DFT results

formula; space group; system; method; remark; result
transition state of boron in-diffusion at the (100) surface of rhodium; -; 1.7 B/nm², most stable surface site ↔ most stable subsurface site within the top 2.15 Å; rev-vdW-DF2; -; "maximum host-atom displacement Δr_max 1.23 Å; elastic energy of the host crystal 1.69 eV"
amorphous Ga-Zn oxide (Ga:Zn = 1:1); -; "H on metal at an O vacancy holding one H (charge -1; with two electrons trapped on metals)"; LAK on r2SCAN geometries; "such values missed their lab check, which had only other elements; a learned potential made the glass; some sites may ionize in a larger cell; some sites aren't minima in HSE06; some sites include a lasting rearrangement of the glass"; "mean magnitude of the nuclear quadrupole coupling constant C_Q of ²H over the 11 sites bonded to 1 Ga and 1 Zn 0.069 MHz; mean abs(C_Q) of ²H over 8 sites coordinated by 2 Zn 0.072 MHz"
BP–WSSe bilayer in AbA Ac stacking, with BP on the S face of WSSe (Se-W-S from the bottom); -; site order bottom to top, uppercase = anion, coherently strained layers; HSE06-D3(BJ) on r2SCAN+rVV10 geometries; not checked against measurements; potential step (top vacuum minus bottom vacuum) -688.1 mV
short-circuited TiN(111)/Al0.67Sc0.33N(0001)/TiN(111) capacitor with a wurtzite film and Ti-terminated electrodes; -; 8 cation planes thick, ordered alloy with zigzag chains of the rarer cation, rock-salt TiN strained to fit the film, abrupt single-domain model, with Al in place of all the outermost cations at its top interface, polarized away from the top interface, planes counted from the interface that the polarization points away from; r2SCAN+rVV10; "not checked against measurements; the electrode is strained by up to 5.6%"; "mean cation Bader charge q_Bader in cation plane 7 2.22 e; mean cation Bader charge q_Bader in cation plane 8 1.74 e"
gaseous VEt4; -; name: tetraethylvanadium; PBE0-D3(BJ)//ωB97X-D3(BJ); not checked against measurements; "first vertical ionization energy 6.78 eV; first adiabatic ionization energy (cation relaxes to a rearranged structure) 5.49 eV; vertical electron affinity 0.89 eV; adiabatic EA 1.38 eV; anion VDE 1.72 eV"
Ni in place of one Ti atom 4.5 Å below the Si-terminated C49-TiSi2(021) surface; -; axes a < c < b, Ni relaxes off the site; BEEF-vdW on rescaled rev-vdW-DF2 geometries; "the same calculation in rev-vdW-DF2 missed its lab check on pure metals; the real surface would probably be partly covered by its own adatoms"; substitution energy relative to bulk Ti and ferromagnetic bulk Ni 2.50 eV
pre-reactive complex for gas-phase ligand exchange between MoHCl3 and SiH4 to form MoH2Cl2 and SiH3Cl; -; multiplicity = 3; ωB97M-V//ωB97X-D3(BJ); not checked against measurements; ΔH_298 with respect to the isolated reactants -11.5 kJ mol⁻¹
near-interface V_O, amorphous SiO2 on 1L MoS2; -; d = 3.5 Å from interface 2 into a-SiO2, local coordination 2 × Si; TASK; "one site in one model; a metastable level in HSE06; includes a wider rearrangement of the stack; not converged with the cell's size; the same calculation in HSE06 missed its lab check"; +2/+1 transition energy above the valence-band top of single-layer MoS2 0.62 eV
hydroxylated m-HfO2(-111) surface with 2.3 nm⁻² terminal and 2.3 nm⁻² bridging OH; -; reaction O-H* + AlBr3 → O-AlBr2* + HBr (first ligand exchange), A_cell = 1.31 nm²; r2SCAN+rVV10; "other bonds change too; the saddle covers only part of the step; the saddle may be that of another motion"; change in the slab's outward dipole per supercell on going from the initial surface to the saddle point -0.50 e Å
hexagonal lanthanum(III) oxide; P-3m1; defect pair of an Al dopant on a La site and an O-site vacancy, charge -2, spin 1, on the O site with 4 La at a mean 2.39 Å, about C1 symmetry, nucleus: La with 7 O at 2.32 to 2.73 Å, 6.76 Å from the atom with the most spin; DD-PBE0 on HSE06 geometries; "the ground state is unsure; probably depends on the cell's size"; site spin magnetisation (Voronoi-cell integration) 0.008 electrons
amorphous In-Ga-Zn-O (In:Ga:Zn = 2:3:1); -; In atom (bonded to 6 O at 2.08 to 2.54 Å), pristine structure from quench run 7; DFT-r2SCAN; "such values missed their lab check, which had only other elements; a learned potential made the glass"; "¹¹⁵In NQCC (C_Q) 290 MHz; quadrupolar asymmetry 0.49"
cubic strontium difluoride (SrF2); Fm-3m; C1 fluorite lattice, fully relaxed shear along [11-2] on the (111) plane; DFT-r2SCAN; "this method missed its lab check; in r2SCAN an instability sets in before the peak"; "ideal shear strength (ISS) taken as the first peak in true stress 10.7 GPa; theoretical strength as a fraction of the shear modulus (τth/μ) 0.288"